DFT results

compound; symmetry; theory; remark; density of states within about 0.4 eV of the Fermi level [states/eV per atom]
PtRhScMg; F-43m, cubic; v2-sregTM; doubtful; 0.397